We ran Boltzmann equation in r2SCAN on monoclinic Al3AuK2Te6 (C2/c) and found that its r2SCAN coherence fraction κC/(κP + κC) at 300 K is 43 %, its κL,max/κL,min at 300 K (r2SCAN, BTE) is 2.00, its lattice thermal conductivity along the least conductive direction at 300 K (BTE, r2SCAN) is 0.23 W/mK, its mean fractional phonon linewidth ⟨Γ/ω⟩ at T = 300 K from r²SCAN is 5.2 % and its average κL at 300 K (BTE, r2SCAN) is 0.38 W/mK.